Relaxed structures from a DFT study of B on Be's site in BeO (P63mc)

They can include metastable forms and reference structures, such as a clean host or a free molecule. Learned potentials proposed many of the starting structures, and made any amorphous part.

A periodic cell (1 B, 111 Be and 112 O atoms, charge +1), relaxed in HSE06:
224
Lattice="-1.3454 -11.6513 4.3706 -9.4176 -6.9908 -4.3706 9.4176 2.3303 -8.7411" pbc="T T T"
O 0.003 -7.767 -11.461
O -1.344 -5.436 -11.46
O 1.349 -5.436 -11.461
O 2.692 -3.105 -11.459
Be 0.003 -6.211 -10.933
Be 1.347 -3.883 -10.927
O -1.343 -13.203 -9.276
O 0.003 -10.873 -9.274
O -1.344 -8.545 -9.279
O 1.349 -8.545 -9.279
O -2.687 -6.214 -9.271
O 0.002 -6.212 -9.277
O 2.693 -6.214 -9.271
O 1.347 -3.885 -9.272
O 4.038 -3.883 -9.273
O 5.379 -1.546 -9.274
Be 0.003 -7.767 -8.772
Be -1.344 -14.758 -8.741
Be 0.002 -12.429 -8.742
Be -1.343 -10.098 -8.747
Be 1.348 -10.098 -8.747
Be -2.688 -7.767 -8.746
Be 2.694 -7.768 -8.746
Be -4.034 -5.436 -8.74
Be -1.343 -5.436 -8.746
Be 1.348 -5.436 -8.746
Be 4.039 -5.435 -8.74
Be 0.002 -3.108 -8.74
Be 2.693 -3.108 -8.739
Be 5.38 -3.102 -8.738
Be 6.727 -0.773 -8.74
O -1.344 -14.756 -7.089
O -2.686 -12.422 -7.087
O 0.002 -12.423 -7.088
O 2.691 -12.422 -7.087
O -4.03 -10.095 -7.087
O -1.339 -10.085 -7.079
O 1.344 -10.085 -7.079
O 4.036 -10.096 -7.088
O -5.374 -7.767 -7.087
O -2.676 -7.769 -7.078
O 0.002 -7.767 -7.113
O 2.681 -7.77 -7.078
O 5.378 -7.768 -7.087
O -4.03 -5.438 -7.088
O -1.334 -5.446 -7.078
O 1.339 -5.446 -7.078
O 4.036 -5.439 -7.088
O 6.73 -5.438 -7.094
O 0.002 -3.11 -7.087
O 2.69 -3.111 -7.086
O 5.383 -3.106 -7.089
O 8.077 -3.109 -7.096
O 4.037 -0.776 -7.089
O 6.728 -0.776 -7.09
Be -2.687 -15.534 -6.556
Be -4.029 -13.202 -6.553
Be -1.343 -13.204 -6.556
Be 1.347 -13.204 -6.555
Be -5.376 -10.871 -6.553
Be -2.687 -10.87 -6.556
Be 0.003 -10.878 -6.558
Be 2.693 -10.87 -6.557
Be -4.031 -8.545 -6.556
Be -1.327 -8.535 -6.595
Be 1.332 -8.535 -6.596
Be 4.036 -8.546 -6.557
Be -5.38 -6.213 -6.556
Be -2.691 -6.211 -6.558
Be 0.003 -6.231 -6.595
Be 2.697 -6.212 -6.558
Be 5.385 -6.214 -6.556
Be -1.341 -3.885 -6.556
Be 1.345 -3.885 -6.556
Be 4.039 -3.883 -6.555
Be 6.73 -3.884 -6.558
Be 2.693 -1.557 -6.553
Be 5.385 -1.554 -6.555
Be 8.074 -1.554 -6.563
Be 6.732 0.777 -6.555
O -5.38 -15.533 -4.904
O -2.689 -15.535 -4.901
O -6.721 -13.202 -4.905
O -4.029 -13.199 -4.902
O -1.342 -13.203 -4.902
O 1.347 -13.203 -4.902
O -5.371 -10.87 -4.903
O -2.67 -10.852 -4.901
O 0.002 -10.875 -4.899
O 2.675 -10.851 -4.901
O 5.377 -10.87 -4.904
O -6.717 -8.544 -4.904
O -4.005 -8.539 -4.901
O -1.226 -8.476 -4.863
O 1.231 -8.476 -4.863
O 4.011 -8.539 -4.901
O 6.723 -8.542 -4.905
O 0.002 -6.348 -4.863
O -5.379 -6.213 -4.904
O -2.69 -6.212 -4.9
O 2.695 -6.213 -4.9
O 5.384 -6.213 -4.903
O -1.333 -3.909 -4.901
O 1.338 -3.91 -4.901
O 4.039 -3.884 -4.902
O 6.731 -3.882 -4.903
O 2.691 -1.559 -4.902
O 5.385 -1.551 -4.902
Be -6.723 -14.755 -4.372
Be -4.032 -14.756 -4.368
Be -5.374 -12.424 -4.367
Be -2.684 -12.426 -4.368
Be 0.002 -12.441 -4.366
Be 2.689 -12.426 -4.368
Be -6.721 -10.096 -4.369
Be -4.029 -10.094 -4.365
Be -1.325 -10.123 -4.352
Be 1.33 -10.123 -4.352
Be 4.035 -10.095 -4.365
Be 6.728 -10.096 -4.37
Be -8.068 -7.765 -4.371
Be -5.377 -7.764 -4.369
B 0.002 -7.767 -4.366
Be 5.383 -7.764 -4.369
Be -2.702 -7.738 -4.352
Be 2.707 -7.738 -4.352
Be -4.047 -5.429 -4.367
Be -1.375 -5.439 -4.352
Be 1.379 -5.439 -4.352
Be 4.051 -5.43 -4.367
Be 6.732 -5.436 -4.37
Be -2.69 -3.109 -4.369
Be 0.002 -3.111 -4.364
Be 2.694 -3.11 -4.368
Be 5.386 -3.105 -4.371
Be 1.347 -0.782 -4.366
Be 4.038 -0.778 -4.368
O 0.002 -7.767 -2.856
O -8.069 -17.086 -2.724
O -6.726 -14.759 -2.724
O -4.031 -14.762 -2.716
O -8.072 -12.43 -2.725
O -5.378 -12.429 -2.717
O -2.687 -12.427 -2.719
O 0.002 -12.428 -2.717
O -6.723 -10.098 -2.719
O -4.032 -10.097 -2.717
O -1.341 -10.096 -2.721
O 1.345 -10.097 -2.721
O 4.037 -10.096 -2.716
O -5.377 -7.767 -2.719
O -2.687 -7.765 -2.721
O 2.692 -7.765 -2.721
O 5.383 -7.765 -2.719
O -4.035 -5.435 -2.718
O -1.344 -5.438 -2.721
O 1.349 -5.439 -2.721
O 4.04 -5.435 -2.717
O -2.688 -3.107 -2.719
O 0.003 -3.108 -2.717
O 2.694 -3.108 -2.719
O 1.349 -0.776 -2.718
Be -8.07 -15.534 -2.185
Be -5.38 -15.534 -2.186
Be -9.415 -13.205 -2.187
Be -6.725 -13.205 -2.187
Be -4.033 -13.206 -2.184
Be -1.344 -13.208 -2.182
Be -8.068 -10.875 -2.192
Be -5.381 -10.876 -2.183
Be -2.696 -10.881 -2.179
Be 0.002 -10.885 -2.174
Be 2.7 -10.881 -2.18
Be -1.372 -8.56 -2.192
Be 1.377 -8.56 -2.192
Be -6.726 -8.544 -2.186
Be -4.043 -8.547 -2.18
Be 4.049 -8.546 -2.18
Be -5.383 -6.212 -2.183
Be -2.698 -6.207 -2.175
Be 0.002 -6.179 -2.192
Be 2.703 -6.208 -2.174
Be -4.037 -3.878 -2.183
Be -1.345 -3.872 -2.18
Be 1.35 -3.873 -2.18
Be 2.695 -1.551 -2.184
Be 0.003 -1.55 -2.183
O -1.335 -8.538 -0.56
O 1.339 -8.538 -0.56
O 0.003 -6.223 -0.56
O -9.416 -17.864 -0.536
O -8.07 -15.534 -0.535
O -5.379 -15.534 -0.533
O -6.726 -13.203 -0.533
O -4.031 -13.209 -0.533
O -1.343 -13.213 -0.532
O -5.379 -10.874 -0.531
O -2.687 -10.874 -0.534
O 0.002 -10.877 -0.534
O 2.691 -10.873 -0.534
O -4.032 -8.543 -0.534
O -2.69 -6.211 -0.535
O -1.344 -3.883 -0.535
O 1.35 -3.884 -0.535
O 0.002 -1.552 -0.533
Be -8.073 -17.087 0
Be -6.727 -14.756 0.001
Be -5.378 -12.429 0
Be -2.688 -12.431 0.003
Be -4.034 -10.098 0.003
Be -1.343 -10.1 0
Be 1.346 -10.099 -0.001
Be -2.69 -7.764 -0.001
Be 0.002 -7.767 0
Be -1.346 -5.436 -0.002
Be 1.351 -5.436 -0.002
Be 0.003 -3.104 0.001
O -1.344 -10.094 1.647
O 0.002 -7.767 1.643
O -2.689 -12.427 1.652
Be -4.034 -13.202 2.186
Be -2.69 -10.873 2.185
Be 0.002 -10.873 2.185
Be -1.343 -8.544 2.185

The perfect supercell (112 Be and 112 O atoms), relaxed in DD-r2SCAN:
224
Lattice="-1.3454 -11.6513 4.3706 -9.4176 -6.9908 -4.3706 9.4176 2.3303 -8.7411" pbc="T T T"
O 0 -7.768 -11.46
O -1.345 -5.437 -11.46
O 1.345 -5.437 -11.46
O 2.691 -3.107 -11.46
Be 0 -6.214 -10.926
Be 1.345 -3.884 -10.926
O -1.345 -13.205 -9.275
O 0 -10.874 -9.275
O -1.345 -8.544 -9.275
O 1.345 -8.544 -9.275
O -2.691 -6.214 -9.275
O 0 -6.214 -9.275
O 2.691 -6.214 -9.275
O 1.345 -3.884 -9.275
O 4.036 -3.884 -9.275
O 5.381 -1.553 -9.275
Be -1.345 -14.758 -8.741
Be 0 -12.428 -8.741
Be -1.345 -10.098 -8.741
Be 1.345 -10.098 -8.741
Be -2.691 -7.767 -8.741
Be 0 -7.767 -8.741
Be 2.691 -7.767 -8.741
Be -4.036 -5.437 -8.741
Be -1.345 -5.437 -8.741
Be 1.345 -5.437 -8.741
Be 4.036 -5.437 -8.741
Be 0 -3.107 -8.741
Be 2.691 -3.107 -8.741
Be 5.381 -3.107 -8.741
Be 4.036 -0.777 -8.741
Be 6.727 -0.777 -8.741
Be 8.072 1.554 -8.741
O -1.345 -14.758 -7.089
O -2.691 -12.428 -7.089
O 0 -12.428 -7.089
O 2.691 -12.428 -7.089
O -4.036 -10.098 -7.089
O -1.345 -10.098 -7.089
O 1.345 -10.098 -7.089
O 4.036 -10.098 -7.089
O -5.381 -7.768 -7.089
O -2.691 -7.768 -7.089
O 0 -7.768 -7.089
O 2.691 -7.768 -7.089
O 5.381 -7.768 -7.089
O -4.036 -5.437 -7.089
O -1.345 -5.437 -7.089
O 1.345 -5.437 -7.089
O 4.036 -5.437 -7.089
O 6.727 -5.437 -7.089
O 0 -3.107 -7.089
O 2.691 -3.107 -7.089
O 5.381 -3.107 -7.089
O 8.072 -3.107 -7.089
O 4.036 -0.777 -7.089
O 6.727 -0.777 -7.089
Be -2.691 -15.535 -6.556
Be -4.036 -13.205 -6.556
Be -1.345 -13.205 -6.556
Be 1.345 -13.205 -6.556
Be -5.381 -10.875 -6.556
Be -2.691 -10.875 -6.556
Be 0 -10.875 -6.556
Be 2.691 -10.875 -6.556
Be -4.036 -8.544 -6.556
Be -1.345 -8.544 -6.556
Be 1.345 -8.544 -6.556
Be 4.036 -8.544 -6.556
Be -5.381 -6.214 -6.556
Be -2.691 -6.214 -6.556
Be 0 -6.214 -6.556
Be 2.691 -6.214 -6.556
Be 5.381 -6.214 -6.556
Be -1.345 -3.884 -6.556
Be 1.345 -3.884 -6.556
Be 4.036 -3.884 -6.556
Be 6.727 -3.884 -6.556
Be 2.691 -1.554 -6.556
Be 5.381 -1.554 -6.556
Be 8.072 -1.554 -6.556
Be 6.727 0.777 -6.556
O -5.381 -15.535 -4.904
O -2.691 -15.535 -4.904
O -6.727 -13.205 -4.904
O -4.036 -13.205 -4.904
O -1.345 -13.205 -4.904
O 1.345 -13.205 -4.904
O -5.381 -10.874 -4.904
O -2.691 -10.874 -4.904
O 0 -10.874 -4.904
O 2.691 -10.874 -4.904
O 5.381 -10.874 -4.904
O -6.727 -8.544 -4.904
O -4.036 -8.544 -4.904
O -1.345 -8.544 -4.904
O 1.345 -8.544 -4.904
O 4.036 -8.544 -4.904
O 6.727 -8.544 -4.904
O -5.381 -6.214 -4.904
O -2.691 -6.214 -4.904
O 0 -6.214 -4.904
O 2.691 -6.214 -4.904
O 5.381 -6.214 -4.904
O -1.345 -3.884 -4.904
O 1.345 -3.884 -4.904
O 4.036 -3.884 -4.904
O 6.727 -3.884 -4.904
O 2.691 -1.553 -4.904
O 5.381 -1.553 -4.904
Be -6.727 -14.758 -4.37
Be -4.036 -14.758 -4.37
Be -5.381 -12.428 -4.37
Be -2.691 -12.428 -4.37
Be 0 -12.428 -4.37
Be -6.727 -10.098 -4.37
Be -4.036 -10.098 -4.37
Be -1.345 -10.098 -4.37
Be 1.345 -10.098 -4.37
Be 4.036 -10.098 -4.37
Be -8.072 -7.767 -4.37
Be -5.381 -7.767 -4.37
Be -2.691 -7.767 -4.37
Be 0 -7.767 -4.37
Be 2.691 -7.767 -4.37
Be 5.381 -7.767 -4.37
Be -6.727 -5.437 -4.37
Be -4.036 -5.437 -4.37
Be -1.345 -5.437 -4.37
Be 1.345 -5.437 -4.37
Be 4.036 -5.437 -4.37
Be 6.727 -5.437 -4.37
Be -2.691 -3.107 -4.37
Be 0 -3.107 -4.37
Be 2.691 -3.107 -4.37
Be 5.381 -3.107 -4.37
Be 1.345 -0.777 -4.37
Be 4.036 -0.777 -4.37
O -8.072 -17.089 -2.719
O -6.727 -14.758 -2.719
O -4.036 -14.758 -2.719
O -8.072 -12.428 -2.719
O -5.381 -12.428 -2.719
O -2.691 -12.428 -2.719
O 0 -12.428 -2.719
O -6.727 -10.098 -2.719
O -4.036 -10.098 -2.719
O -1.345 -10.098 -2.719
O 1.345 -10.098 -2.719
O 4.036 -10.098 -2.719
O -5.381 -7.768 -2.719
O -2.691 -7.768 -2.719
O 0 -7.768 -2.719
O 2.691 -7.768 -2.719
O 5.381 -7.768 -2.719
O -4.036 -5.437 -2.719
O -1.345 -5.437 -2.719
O 1.345 -5.437 -2.719
O 4.036 -5.437 -2.719
O -2.691 -3.107 -2.719
O 0 -3.107 -2.719
O 2.691 -3.107 -2.719
O 1.345 -0.777 -2.719
Be -8.072 -15.535 -2.185
Be -5.381 -15.535 -2.185
Be -9.418 -13.205 -2.185
Be -6.727 -13.205 -2.185
Be -4.036 -13.205 -2.185
Be -1.345 -13.205 -2.185
Be -8.072 -10.875 -2.185
Be -5.381 -10.875 -2.185
Be -2.691 -10.875 -2.185
Be 0 -10.875 -2.185
Be 2.691 -10.875 -2.185
Be -6.727 -8.544 -2.185
Be -4.036 -8.544 -2.185
Be -1.345 -8.544 -2.185
Be 1.345 -8.544 -2.185
Be 4.036 -8.544 -2.185
Be -5.381 -6.214 -2.185
Be -2.691 -6.214 -2.185
Be 0 -6.214 -2.185
Be 2.691 -6.214 -2.185
Be -4.036 -3.884 -2.185
Be -1.345 -3.884 -2.185
Be 1.345 -3.884 -2.185
Be 0 -1.554 -2.185
Be 2.691 -1.554 -2.185
O -9.418 -17.865 -0.534
O -8.072 -15.535 -0.534
O -5.381 -15.535 -0.534
O -6.727 -13.205 -0.534
O -4.036 -13.205 -0.534
O -1.345 -13.205 -0.534
O -5.381 -10.874 -0.534
O -2.691 -10.874 -0.534
O 0 -10.874 -0.534
O 2.691 -10.874 -0.534
O -4.036 -8.544 -0.534
O -1.345 -8.544 -0.534
O 1.345 -8.544 -0.534
O -2.691 -6.214 -0.534
O 0 -6.214 -0.534
O -1.345 -3.884 -0.534
O 1.345 -3.884 -0.534
O 0 -1.553 -0.534
Be -6.727 -14.758 0
Be -5.381 -12.428 0
Be -2.691 -12.428 0
Be -4.036 -10.098 0
Be -1.345 -10.098 0
Be 1.345 -10.098 0
Be -2.691 -7.767 0
Be 0 -7.767 0
Be -1.345 -5.437 0
Be 1.345 -5.437 0
Be 0 -3.107 0
O -2.691 -12.428 1.652
O -1.345 -10.098 1.652
O 0 -7.768 1.652
Be -4.036 -13.205 2.186
Be -2.691 -10.875 2.186
Be 0 -10.875 2.186
Be -1.345 -8.544 2.186

The perfect supercell (112 Be and 112 O atoms), relaxed in HISS:
224
Lattice="-1.3454 -11.6513 4.3706 -9.4176 -6.9908 -4.3706 9.4176 2.3303 -8.7411" pbc="T T T"
O 0 -7.768 -11.46
O -1.345 -5.437 -11.46
O 1.345 -5.437 -11.46
O 2.691 -3.107 -11.46
Be 0 -6.214 -10.926
Be 1.345 -3.884 -10.926
O -1.345 -13.205 -9.275
O 0 -10.874 -9.275
O -1.345 -8.544 -9.275
O 1.345 -8.544 -9.275
O -2.691 -6.214 -9.275
O 0 -6.214 -9.275
O 2.691 -6.214 -9.275
O 1.345 -3.884 -9.275
O 4.036 -3.884 -9.275
O 5.381 -1.553 -9.275
Be -1.345 -14.758 -8.741
Be 0 -12.428 -8.741
Be -1.345 -10.098 -8.741
Be 1.345 -10.098 -8.741
Be -2.691 -7.768 -8.741
Be 0 -7.768 -8.741
Be 2.691 -7.767 -8.741
Be -4.036 -5.437 -8.741
Be -1.345 -5.437 -8.741
Be 1.345 -5.437 -8.741
Be 4.036 -5.437 -8.741
Be 0 -3.107 -8.741
Be 2.691 -3.107 -8.741
Be 5.381 -3.107 -8.741
Be 4.036 -0.777 -8.741
Be 6.727 -0.777 -8.741
Be 8.072 1.554 -8.741
O -1.345 -14.758 -7.089
O -2.691 -12.428 -7.089
O 0 -12.428 -7.089
O 2.691 -12.428 -7.089
O -4.036 -10.098 -7.089
O -1.345 -10.098 -7.089
O 1.345 -10.098 -7.089
O 4.036 -10.098 -7.089
O -5.381 -7.768 -7.089
O -2.691 -7.768 -7.089
O 0 -7.768 -7.089
O 2.691 -7.768 -7.089
O 5.381 -7.768 -7.089
O -4.036 -5.437 -7.089
O -1.345 -5.437 -7.089
O 1.345 -5.437 -7.089
O 4.036 -5.437 -7.089
O 6.727 -5.437 -7.089
O 0 -3.107 -7.089
O 2.691 -3.107 -7.089
O 5.381 -3.107 -7.089
O 8.072 -3.107 -7.089
O 4.036 -0.777 -7.089
O 6.727 -0.777 -7.089
Be -2.691 -15.535 -6.556
Be -4.036 -13.205 -6.556
Be -1.345 -13.205 -6.556
Be 1.345 -13.205 -6.556
Be -5.381 -10.875 -6.556
Be -2.691 -10.875 -6.556
Be 0 -10.875 -6.556
Be 2.691 -10.875 -6.556
Be -4.036 -8.544 -6.556
Be -1.345 -8.544 -6.556
Be 1.345 -8.544 -6.556
Be 4.036 -8.544 -6.556
Be -5.381 -6.214 -6.556
Be -2.691 -6.214 -6.556
Be 0 -6.214 -6.556
Be 2.691 -6.214 -6.556
Be 5.381 -6.214 -6.556
Be -1.345 -3.884 -6.556
Be 1.345 -3.884 -6.556
Be 4.036 -3.884 -6.556
Be 6.727 -3.884 -6.556
Be 2.691 -1.554 -6.556
Be 5.381 -1.554 -6.556
Be 8.072 -1.554 -6.556
Be 6.727 0.777 -6.556
O -5.381 -15.535 -4.904
O -2.691 -15.535 -4.904
O -6.727 -13.205 -4.904
O -4.036 -13.205 -4.904
O -1.345 -13.205 -4.904
O 1.345 -13.205 -4.904
O -5.381 -10.874 -4.904
O -2.691 -10.874 -4.904
O 0 -10.874 -4.904
O 2.691 -10.874 -4.904
O 5.381 -10.874 -4.904
O -6.727 -8.544 -4.904
O -4.036 -8.544 -4.904
O -1.345 -8.544 -4.904
O 1.345 -8.544 -4.904
O 4.036 -8.544 -4.904
O 6.727 -8.544 -4.904
O -5.381 -6.214 -4.904
O -2.691 -6.214 -4.904
O 0 -6.214 -4.904
O 2.691 -6.214 -4.904
O 5.381 -6.214 -4.904
O -1.345 -3.884 -4.904
O 1.345 -3.884 -4.904
O 4.036 -3.884 -4.904
O 6.727 -3.884 -4.904
O 2.691 -1.553 -4.904
O 5.381 -1.553 -4.904
Be -6.727 -14.758 -4.37
Be -4.036 -14.758 -4.37
Be -5.381 -12.428 -4.37
Be -2.691 -12.428 -4.37
Be 0 -12.428 -4.37
Be -6.727 -10.098 -4.37
Be -4.036 -10.098 -4.37
Be -1.345 -10.098 -4.37
Be 1.345 -10.098 -4.37
Be 4.036 -10.098 -4.37
Be -8.072 -7.768 -4.37
Be -5.381 -7.768 -4.37
Be -2.691 -7.768 -4.37
Be 0 -7.768 -4.37
Be 2.691 -7.768 -4.37
Be 5.381 -7.768 -4.37
Be -6.727 -5.437 -4.37
Be -4.036 -5.437 -4.37
Be -1.345 -5.437 -4.37
Be 1.345 -5.437 -4.37
Be 4.036 -5.437 -4.37
Be 6.727 -5.437 -4.37
Be -2.691 -3.107 -4.37
Be 0 -3.107 -4.37
Be 2.691 -3.107 -4.37
Be 5.381 -3.107 -4.37
Be 1.345 -0.777 -4.37
Be 4.036 -0.777 -4.37
O -8.072 -17.089 -2.719
O -6.727 -14.758 -2.719
O -4.036 -14.758 -2.719
O -8.072 -12.428 -2.719
O -5.381 -12.428 -2.719
O -2.691 -12.428 -2.719
O 0 -12.428 -2.719
O -6.727 -10.098 -2.719
O -4.036 -10.098 -2.719
O -1.345 -10.098 -2.719
O 1.345 -10.098 -2.719
O 4.036 -10.098 -2.719
O -5.381 -7.768 -2.719
O -2.691 -7.768 -2.719
O 0 -7.768 -2.719
O 2.691 -7.768 -2.719
O 5.381 -7.768 -2.719
O -4.036 -5.437 -2.719
O -1.345 -5.437 -2.719
O 1.345 -5.437 -2.719
O 4.036 -5.437 -2.719
O -2.691 -3.107 -2.719
O 0 -3.107 -2.719
O 2.691 -3.107 -2.719
O 1.345 -0.777 -2.719
Be -8.072 -15.535 -2.185
Be -5.381 -15.535 -2.185
Be -9.418 -13.205 -2.185
Be -6.727 -13.205 -2.185
Be -4.036 -13.205 -2.185
Be -1.345 -13.205 -2.185
Be -8.072 -10.875 -2.185
Be -5.381 -10.875 -2.185
Be -2.691 -10.875 -2.185
Be 0 -10.875 -2.185
Be 2.691 -10.875 -2.185
Be -6.727 -8.544 -2.185
Be -4.036 -8.544 -2.185
Be -1.345 -8.544 -2.185
Be 1.345 -8.544 -2.185
Be 4.036 -8.544 -2.185
Be -5.381 -6.214 -2.185
Be -2.691 -6.214 -2.185
Be 0 -6.214 -2.185
Be 2.691 -6.214 -2.185
Be -4.036 -3.884 -2.185
Be -1.345 -3.884 -2.185
Be 1.345 -3.884 -2.185
Be 0 -1.554 -2.185
Be 2.691 -1.554 -2.185
O -9.418 -17.865 -0.533
O -8.072 -15.535 -0.533
O -5.381 -15.535 -0.533
O -6.727 -13.205 -0.533
O -4.036 -13.205 -0.533
O -1.345 -13.205 -0.533
O -5.381 -10.874 -0.533
O -2.691 -10.874 -0.533
O 0 -10.874 -0.533
O 2.691 -10.874 -0.533
O -4.036 -8.544 -0.533
O -1.345 -8.544 -0.533
O 1.345 -8.544 -0.533
O -2.691 -6.214 -0.533
O 0 -6.214 -0.533
O -1.345 -3.884 -0.533
O 1.345 -3.884 -0.533
O 0 -1.553 -0.533
Be -6.727 -14.758 0
Be -5.381 -12.428 0
Be -2.691 -12.428 0
Be -4.036 -10.098 0
Be -1.345 -10.098 0
Be 1.345 -10.098 0
Be -2.691 -7.768 0
Be 0 -7.768 0
Be -1.345 -5.437 0
Be 1.345 -5.437 0
Be 0 -3.107 0
O -2.691 -12.428 1.652
O -1.345 -10.098 1.652
O 0 -7.768 1.652
Be -4.036 -13.205 2.185
Be -2.691 -10.875 2.185
Be 0 -10.875 2.185
Be -1.345 -8.544 2.185
